Computed values

Compound	Symmetry	Case	Functional	Remark	Result
amorphous ternary oxide containing indium and gallium in a mole ratio of 1 to 2	-	O atom (neighbours Ga at 1.78 Å (which has 4 O), Ga at 1.79 Å (4 O); 3.12 Å from the defect) at an O vacancy (charge +2; the missing O was bonded to 2 In and 1 Ga; nearest metals In at 2.2 Å, In at 2.3 Å, Ga at 2.8 Å, Ga at 3.3 Å and Ga at 3.5 Å), convolved with a 1 eV broadening function, energies calibrated on the observed peak of ZnO	r2SCAN with a full core hole	not checked against measurements; a learned potential made the glass; includes a lasting rearrangement of the glass	peak cross-section of the O K-edge absorption (1st of 3 peaks) 1.19 Mb; peak cross-section of the O K-edge absorption (2nd of 3 peaks) 0.80 Mb; peak cross-section of the O K-edge absorption (3rd of 3 peaks) 0.47 Mb
(Li, Ga) co-doped layered hexagonal ZnO with 25% Li and 25% Ga on the cation sites, layers held flat	-	zero stress, one Zn₂₄Li₁₂Ga₁₂O₄₈ special quasirandom structure (SQS)	PBEsol	the same calculation in HSE06 missed its lab check	calculated band gap (counting any defect levels) 0.48 eV
monoclinic ZrO₂(1̄11) hydroxylated to 4.5 bridged OH groups/nm²	-	Zr atom (bonded to 4 N, and to 2 O of the surface) of intact adsorbed Zr(NEtMe)4, coverage = 0.75/nm2	HSE06 ΔSCF on r2SCAN+rVV10 geometries	not checked against measurements; a bond of the surface opens; less sure for a transition metal in a compound	core-level Zr 3d5/2 binding-energy shift (relative to Zr bonded to 4 N in gaseous Zr(NEtMe)4) 0.59 eV
h-boron nitride	P6₃/mmc	B-on-N antisite, at the measured lattice, charge -1, spin 1/2, about C3v symmetry, nucleus: N with 3 B at 1.42 to 1.46 Å, 2.61 Å from the atom with the most spin, mean of 6 alike	r2SCAN on HSE06 geometries	in a test radical the isotropic part was over 25% off the all-electron value	isotropic ¹⁴N hyperfine coupling a 0.32 MHz; axial ¹⁴N hyperfine coupling b (A∥ = a + 2b) 0.61 MHz
SiO₂(101) (α-cristobalite, 4.9 single silanols/nm²)	-	gain peak (mostly the O-H stretch of hydrogen-bonded OH bonded to Hf and Si) in the infrared difference spectrum (after less before, reacting groups only, field normal to the surface, 20 cm-1 line width) of the step O-HfI3* + H2O → O-HfI2(OH)* + HI (earlier: HfI4 binds at O-H and loses I as HI), cell area 1.6 nm²	r2SCAN+rVV10	not checked against measurements; the product may have lower forms	infrared intensity gained (per cell, as that of one line of the same height) 95 km/mol
Mg in place of one Zr atom 4.6 Å below the Si-terminated ZrSi2(021) surface	-	axes c < a < b	rev-vdW-DF2	-	height of Mg above the clean surface's top atoms -4.57 Å; displacement of Mg from the lattice site 0.07 Å; distance from Mg to the nearest Si 2.72 Å; Bader charge of Mg 1.56 e; largest displacement of a host atom 0.09 Å
Ru (ruthenium metal)	P6₃/mmc	ordered Rh-for-Ru substitution (1 per 16 Ru sites), neutral Ru₁₅Rh supercell, space group P6̄m2, uniaxial tension along [0001], all other stress components relaxed	r2SCAN	-	volume change (at 10.9% tensile strain) 6.7 %; volume change (at 12.5% tensile strain) 7.6 %; volume change (at 15% tensile strain) 8.9 %
alpha-Al2O3	R-3c	Hf on Al's site next to interstitial H, charge +1, spin 1/2, about C1 symmetry	r2SCAN on HSE06 geometries	this charge is never the stable one	net spin on all the Al atoms 0.01 electrons; net spin on all the H atoms 0.56 electrons; net spin on all the Hf atoms 0.08 electrons; net spin on all the O atoms 0.35 electrons